crystal & space group & system & functional & remark & result & observed \\
\hline
ordered Ba0.2Sr0.8O & C2/m, No. 12 & - & rigid-ion Morse (force field) & - & lowest optical phonon frequency at Γ (imaginary shown as negative) 78.77 cm⁻¹ & - \\
A15 columbium & - & - & SevenNet-l3i5 (machine-learned potential) & - & bulk modulus B 158 GPa & Nb (phase not stated): bulk modulus 162.1 GPa (single crystal, 143 K, from measured single-crystal elastic constants) \\
MnCu5Sb & P4/mmm, No. 123 & - & LDA & - & magnetic moment 0.56 μ_B/atom & - \\
ZrMoSi2C4 & P3m1, No. 156 & P3m1 order with 30% unlike pairs & AM05 & doubtful: the average over energy may be far from the value at the Fermi level itself, and can even change the other way & electronic density of states near the Fermi level (within about 0.4 eV) 0.364 states/eV per atom & - \\
Na2H4InO4Br & P4/nmm, No. 129 & - & SCAN & - & electron effective mass m* 0.43 m_0 & - \\
GeSiO4 & Cmmm & - & QSGW & - & theoretical Eg^dir 7.368 eV & - \\
Eu2AuGe & Fm-3m, No. 225 & +0.75% shear strain between [001] and [110] & PET-OMat-S (machine-learned potential) & - & E_strain 0.127 meV/atom; shearing stress 0.205 GPa & - \\
Cd3S2Se & R3m, No. 160 & - & HSE06 & - & electron effective mass m* 0.15 m_0 & - \\